An O atom (neighbours Zn at 1.98 Å (which has 4 O), In at 2.06 Å (5 O), In at 2.09 Å (6 O)) in amorphous In-Ga-Zn oxide (In:Ga:Zn = 2:1:1) (defect-free, quenched sample 2, 1 eV broadening, energy scale calibrated to ZnO's measured peak) was studied in LAK with a full core hole on r2SCAN geometries (remark: such values missed their lab check; a learned potential made the glass), where its E_onset (O K-edge, σ = 0.25 Mb) equals 531.37 eV, its O K-edge XAS centroid (528–548 eV) equals 538.01 eV, its O K-edge XANES peak energy (peak 1 of 2) equals 534.1 eV and its O K-edge photoabsorption peak location (no. 2 of 2) equals 537.4 eV.

An O atom (neighbours Ga at 1.87 Å (which has 4 O), Zn at 1.98 Å (4 O), Zn at 2.07 Å (4 O), In at 2.20 Å (6 O)) in melt-quenched amorphous InGaZnO4 (quench rate 270 K/ps) (quenched, defect-free, sample ID 1, 1 eV broadening applied, energy calibrant: measured ZnO peak) was studied in r2SCAN with half a core hole (remark: such values missed their lab check; a learned potential made the glass), where its E_onset (O K-edge, σ = 0.25 Mb) equals 532.31 eV, its O K-edge XAS centroid (528–548 eV) equals 538.82 eV and its energy position E_max of the only O K-edge XAS maximum equals 538.2 eV.

An O atom (neighbours Ga at 1.88 Å (which has 4 O), Ga at 1.91 Å (4 O), Zn at 2.00 Å (5 O), In at 2.30 Å (5 O)) in amorphous In-Ga-Zn oxide (In:Ga:Zn = 1:3:2) (defect-free, quenched sample 3, 1 eV broadening, energy scale calibrated to ZnO's measured peak) was studied in r2SCAN with half a core hole (remark: such values missed their lab check; a learned potential made the glass), where its E_onset (O K-edge, σ = 0.25 Mb) equals 532.81 eV, its O K-edge XAS centroid (528–548 eV) equals 539.22 eV, its O K-edge XANES peak energy (peak 1 of 2) equals 534.8 eV and its O K-edge photoabsorption peak location (no. 2 of 2) equals 538.2 eV.

An O atom (neighbours Ga at 1.89 Å (which has 4 O), Zn at 2.02 Å (4 O), In at 2.24 Å (6 O), In at 2.42 Å (5 O); 2.7 Å from the defect) at an O vacancy (charge 0; the missing O was bonded to 4 In; nearest metals In at 1.7 Å, In at 1.9 Å, In at 2.1 Å, In at 2.6 Å and Zn at 3.2 Å) in In-Ga-Zn oxide (amorphous, 5:1:3 metal atomic ratio) (spectrum broadened by 1 eV, photon energies calibrated using the experimental ZnO peak) was studied in r2SCAN with a full core hole (remark: such values missed their lab check; a learned potential made the glass; it may ionize in a larger cell), where its E_onset (O K-edge, σ = 0.25 Mb) equals 532.00 eV, its O K-edge XAS centroid (528–548 eV) equals 538.32 eV, its O K-edge XANES peak energy (peak 1 of 2) equals 533.8 eV and its O K-edge photoabsorption peak location (no. 2 of 2) equals 536.7 eV.

An O atom (neighbours In at 2.13 Å (which has 6 O), In at 2.15 Å (5 O), In at 2.18 Å (6 O), In at 2.43 Å (5 O); 3.04 Å from the defect) at an O vacancy (charge +2; the missing O was bonded to 3 In; nearest metals In at 2.1 Å, In at 2.5 Å, In at 3.3 Å, In at 3.4 Å and In at 3.5 Å) in am-In2O3 (spectrum broadened by 1 eV, photon energies calibrated using the experimental ZnO peak) was studied in LAK with a full core hole on r2SCAN geometries (remark: such values missed their lab check; a learned potential made the glass; includes a lasting rearrangement of the glass), where its E_onset (O K-edge, σ = 0.25 Mb) equals 530.81 eV, its O K-edge XAS centroid (528–548 eV) equals 538.14 eV, its O K-edge XANES peak energy (peak 1 of 3) equals 533.2 eV, its O K-edge photoabsorption peak location (no. 2 of 3) equals 538.1 eV and its photon energy at the 3rd of 3 O K-edge absorption maxima equals 546.4 eV.

An O atom (neighbours Zn at 1.97 Å (which has 4 O), Zn at 1.99 Å (4 O), Zn at 2.01 Å (4 O), Zn at 2.03 Å (4 O)) in In-Ga-Zn oxide (amorphous, 1:1:4 metal atomic ratio) (quenched, defect-free, sample ID 3, 1 eV broadening applied, energy calibrant: measured ZnO peak) was studied in r2SCAN with half a core hole (remark: such values missed their lab check; a learned potential made the glass), where its E_onset (O K-edge, σ = 0.25 Mb) equals 531.79 eV, its O K-edge XAS centroid (528–548 eV) equals 538.82 eV, its O K-edge XANES peak energy (peak 1 of 2) equals 537.2 eV and its O K-edge photoabsorption peak location (no. 2 of 2) equals 545.0 eV.

An O atom (neighbours Ga at 1.89 Å (which has 4 O), Zn at 2.17 Å (4 O), In at 2.18 Å (5 O), In at 2.32 Å (5 O); 2.42 Å from the defect) at an O vacancy (charge +2; the missing O was bonded to 2 In, 1 Ga and 1 Zn; nearest metals Zn at 1.9 Å, In at 2.3 Å, In at 2.5 Å, Ga at 2.5 Å and Ga at 3.6 Å) in In-Ga-Zn oxide (amorphous, 10:1:1 metal atomic ratio) (spectrum broadened by 1 eV, photon energies calibrated using the experimental ZnO peak) was studied in r2SCAN with a full core hole (remark: such values missed their lab check; a learned potential made the glass), where its E_onset (O K-edge, σ = 0.25 Mb) equals 531.59 eV, its O K-edge XAS centroid (528–548 eV) equals 538.26 eV, its O K-edge XANES peak energy (peak 1 of 3) equals 534.0 eV, its O K-edge photoabsorption peak location (no. 2 of 3) equals 537.3 eV and its photon energy at the 3rd of 3 O K-edge absorption maxima equals 540.2 eV.

Within r2SCAN with half a core hole, an O atom (of a hydroxyl; neighbours Zn at 2.02 Å (which has 4 O), In at 2.21 Å (6 O), Zn at 2.26 Å (5 O); H at 0.970 Å; 0.97 Å from the defect) at interstitial H (charge +1; as a hydroxyl; nearest metals Zn at 2.5 Å, Zn at 2.7 Å, Zn at 2.8 Å, In at 2.9 Å and Ga at 3.6 Å) in In-Ga-Zn oxide (amorphous, 4:2:3 metal atomic ratio) (spectrum broadened by 1 eV, photon energies calibrated using the experimental ZnO peak) (remark: such values missed their lab check; a learned potential made the glass) is found to have an E_onset (O K-edge, σ = 0.25 Mb) of 533.42 eV, an O K-edge XAS centroid (528–548 eV) of 539.91 eV, an O K-edge XANES peak energy (peak 1 of 4) of 536.3 eV, an O K-edge photoabsorption peak location (no. 2 of 4) of 537.8 eV, a photon energy at the 3rd of 4 O K-edge absorption maxima of 543.6 eV and an E_peak (O K-edge XAS, peak 4 of 4) of 545.2 eV.

An O atom (neighbours Zn at 1.91 Å (which has 4 O), Zn at 1.93 Å (4 O), In at 2.09 Å (6 O)) in In-Ga-Zn oxide (amorphous, 1:1:2 metal atomic ratio) (quenched, defect-free, sample ID 3, 1 eV broadening applied, energy calibrant: measured ZnO peak) was studied in r2SCAN with a full core hole (remark: such values missed their lab check; a learned potential made the glass), where its E_onset (O K-edge, σ = 0.25 Mb) equals 531.88 eV, its O K-edge XAS centroid (528–548 eV) equals 538.12 eV, its O K-edge XANES peak energy (peak 1 of 2) equals 534.4 eV and its O K-edge photoabsorption peak location (no. 2 of 2) equals 537.3 eV.

Within r2SCAN with half a core hole, an O atom (neighbours Zn at 1.88 Å (which has 4 O), Zn at 2.00 Å (5 O), In at 2.13 Å (7 O), Zn at 2.32 Å (5 O)) in amorphous In-Ga-Zn oxide (In:Ga:Zn = 5:1:6) (defect-free, quenched sample 1, 1 eV broadening, energy scale calibrated to ZnO's measured peak) (remark: such values missed their lab check; a learned potential made the glass) is found to have an E_onset (O K-edge, σ = 0.25 Mb) of 531.50 eV, an O K-edge XAS centroid (528–548 eV) of 538.75 eV, an O K-edge XANES peak energy (peak 1 of 2) of 534.9 eV and an O K-edge photoabsorption peak location (no. 2 of 2) of 539.2 eV.

An O atom (of a hydroxyl; neighbours Ga at 1.87 Å (which has 4 O), In at 2.21 Å (6 O), Zn at 2.30 Å (5 O); H at 0.977 Å; 0.98 Å from the defect) at interstitial H (charge +1; as a hydroxyl; nearest metals Ga at 2.4 Å, Zn at 2.7 Å, In at 2.7 Å, Ga at 2.8 Å and In at 3.0 Å) in In-Ga-Zn oxide (amorphous, 1:2:1 metal atomic ratio) (spectrum broadened by 1 eV, photon energies calibrated using the experimental ZnO peak) was studied in r2SCAN with half a core hole (remark: such values missed their lab check; a learned potential made the glass), where its E_onset (O K-edge, σ = 0.25 Mb) equals 534.75 eV, its O K-edge XAS centroid (528–548 eV) equals 540.26 eV, its O K-edge XANES peak energy (peak 1 of 2) equals 538.9 eV and its O K-edge photoabsorption peak location (no. 2 of 2) equals 541.4 eV.

Within LAK with a full core hole on r2SCAN geometries, an O atom (of a hydroxyl; neighbours Zn at 2.02 Å (which has 4 O), In at 2.13 Å (5 O), In at 2.38 Å (5 O); H at 0.970 Å; 0.97 Å from the defect) at interstitial H (charge +1; as a hydroxyl; nearest metals Zn at 2.5 Å, In at 2.5 Å, Zn at 2.7 Å, In at 2.8 Å and Ga at 3.5 Å) in In-Ga-Zn oxide (amorphous, 3:1:2 metal atomic ratio) (spectrum broadened by 1 eV, photon energies calibrated using the experimental ZnO peak) (remark: such values missed their lab check; a learned potential made the glass; includes a lasting rearrangement of the glass) is found to have an E_onset (O K-edge, σ = 0.25 Mb) of 533.76 eV, an O K-edge XAS centroid (528–548 eV) of 539.43 eV, an O K-edge XANES peak energy (peak 1 of 3) of 535.4 eV, an O K-edge photoabsorption peak location (no. 2 of 3) of 540.0 eV and a photon energy at the 3rd of 3 O K-edge absorption maxima of 543.6 eV.

An O atom (neighbours Ga at 1.89 Å (which has 4 O), Zn at 1.91 Å (5 O), In at 2.11 Å (5 O), In at 2.29 Å (5 O)) in In-Ga-Zn oxide (amorphous, 3:1:1 metal atomic ratio) (quenched, defect-free, sample ID 4, 1 eV broadening applied, energy calibrant: measured ZnO peak) was studied in r2SCAN with half a core hole (remark: such values missed their lab check; a learned potential made the glass), where its E_onset (O K-edge, σ = 0.25 Mb) equals 532.56 eV, its O K-edge XAS centroid (528–548 eV) equals 538.83 eV and its energy position E_max of the only O K-edge XAS maximum equals 537.2 eV.

An O atom (neighbours Zn at 1.92 Å (which has 4 O), In at 2.23 Å (6 O), In at 2.24 Å (5 O), In at 2.38 Å (6 O)) in amorphous indium zinc oxide with an atomic In:Zn ratio of 1:3 (quenched, defect-free, sample ID 2, 1 eV broadening applied, energy calibrant: measured ZnO peak) was studied in LAK with a full core hole on r2SCAN geometries (remark: such values missed their lab check; a learned potential made the glass), where its E_onset (O K-edge, σ = 0.25 Mb) equals 531.56 eV, its O K-edge XAS centroid (528–548 eV) equals 538.03 eV, its O K-edge XANES peak energy (peak 1 of 2) equals 533.2 eV and its O K-edge photoabsorption peak location (no. 2 of 2) equals 538.0 eV.